| Compound | Space group | Method | Reflection dip wavelength λ_dip [nm] | Reflectivity at the dip [%] |
|---|---|---|---|---|
| TiVNi | P4/nmm | r²SCAN | 490 | 52 |
| Ca2GaSi | Amm2 | r²SCAN | 480 | 37 |
| Chevrel phase CaMo6Se8 | - | r²SCAN | 460 | 37 |
| Cu4AuSb | F-43m | r²SCAN | 430 | 56 |
| Sc2Pd2Si | C2/c | r²SCAN | 420 | 39 |
| ZrCu2Zn10 | Fmmm | r²SCAN | 480 | 51 |
| Y3RhGa3Si2 | P-62m | r²SCAN | 540 | 47 |
| Y4SbSe3 | Cmmm | r²SCAN+rVV10 | 540 | 19 |
| InSn2Sb | I-42d | r²SCAN+rVV10 | 690 | 42 |
| Mg3Pd2AgIn3 | P-62m | r²SCAN | 570 | 58 |
| Tb2AuAl6Si4 | R-3m | r²SCAN | 480 | 47 |
| ScCd2Sn | P4/mmm | r²SCAN | 430 | 51 |
| NbNiRhGa | I-4m2 | r²SCAN | 460 | 51 |
| ScHfAs2 | R-3m | r²SCAN | 730 | 32 |
| Fe3Co5 | Cmmm | r²SCAN | 460 | 50 |
| Sr2Pd3Cu | R-3m | r²SCAN | 720 | 48 |
| YRh3P | I4mm | r²SCAN | 560 | 55 |
| YTiC2 | P6_3/mmc | r²SCAN | 480 | 26 |
| Mg3Rh2In2 | R-3m | r²SCAN | 440 | 45 |
| MgCo6Ge6 | P6/mmm | r²SCAN | 440 | 40 |
| Mg8Pt2In | C2/m | r²SCAN | 720 | 72 |
| La2PtGa2 | C2/m | r²SCAN | 390 | 35 |
| tetragonal Cu3AsS4 | - | r²SCAN | 740 | 24 |
| Ba2IrAuGe | P4/nmm | r²SCAN | 460 | 26 |